Simulation summary

| formula | space group | system | functional | remark | result | experiment |
|---|---|---|---|---|---|---|
| rhombohedral B₂NP | R3m | (112̄0) slab, slab thickness = 7.2 Å | PW91 | - | computed Eg^dir 0.819 eV | - |
| orthorhombic barium fluoride | Pnma | (010) slab, slab thickness = 8.2 Å | PET-MAD-S 1.6 (machine-learned potential) | - | surface energy 0.58 J/m2 | BaF2 (fluorite, Fm-3m): surface energy = 0.28 J/m² (controlled cleavage) |
| tetragonal Al (aluminum) | I4/mmm | - | DFT (r2SCAN) | - | density of states within about 0.4 eV of the Fermi energy 0.365 states/eV per atom | - |
| rutile germanium dioxide | P4₂/mnm | (001) slab, slab thickness = 7.3 Å | DFT (PBE) | - | valence band maximum below the vacuum level 7.07 eV | - |
| orthorhombic ordered Ti₂Sn₀.₅Ge₀.₅O₆ | C222 | - | SevenNet-l3i5 (machine-learned potential) | - | frequency of the highest optical mode at Γ in the computed cell 957.7 cm-1 | - |
| trigonal Pb₆SeTe₅ | P3̄m1 | Na atom occupying a Pb lattice site (Na_Pb) (site 3 of 3), 1 of 18 replaced | DFT (r2SCAN) | - | lattice parameter a 4.554 Å; cell parameter along the c axis 22.49 Å; average bond length at the dopant site (6 nearest neighbors) 3.203 Å; lattice volume change on a per-atom basis -0.968 % | - |
| monoclinic BaSbCl | Cc | (010) slab, slab thickness = 5.3 Å | SCAN | doubtful: it includes the strain energy of another functional's geometry | surface energy -0.16 J/m2 | - |
| monoclinic ordered In₀.₄Ga₀.₂Al₀.₄P | Cm | neutral antisite Al on the In sublattice (Al_In), 30-site supercell | HSE06@PBE | - | computed widest DOS gap near the Fermi level EF 2.233 eV; computed occupied-unoccupied gap 2.233 eV | - |
| LiC6 | P6/mmm | neutral Li vacancy, under -3% of biaxial strain in the (0001) plane, 42-atom cell | DFT (PBEsol) | - | average outward displacement of the defect's nearest neighbors -0.014 Å; displacement d_max of the most displaced host atom 0.014 Å | - |
| TaWMo | I4mm | - | DFT (PBE) | - | density of states within about 0.2 eV of the Fermi energy 0.383 states/eV per atom; Fermi velocity averaged over the Fermi surface 8.115 10⁵ m/s | - |
| Al2TaVO8 | Cm | neutral Al vacancy (site 1 of 2), 36-atom cell | PBEsol+U | - | computed widest DOS gap near the Fermi level EF 2.059 eV; computed occupied-unoccupied gap 0.078 eV | - |
| cubic CsRbSCl₆ | F4̄3m | Ga atom occupying a S lattice site (Ga_S), 1 of 4 replaced | PET-OMat-S (machine-learned potential) | - | substitution energy E_sub -3.66 eV | - |
| MgZnSSe | P3m1 | neutral Zn vacancy (next to 3 S and 1 Se), 48-atom cell, from the pure elements | DFT (PBE) | - | formation energy E_f 4.00 eV | - |
| monoclinic Ge₅Si | Cm | neutral H interstitial (Hᵢ), supercell of 30 atoms, under germanium-rich conditions | DFT (PBE) | - | formation energy E_f 1.37 eV | - |
| rhombohedral ordered In₀.₅Ga₀.₅Se₀.₅Te₀.₅ | R3m | - | PBE+D3(BJ) | - | C33 36.42 GPa; C44 12.90 GPa | - |
| LaY | P3m1 | K substituting for La (site 1 of 2), 12.5% K | DFT (PBEsol) | - | density of states within about 0.4 eV of the Fermi energy 1.601 states/eV per atom | - |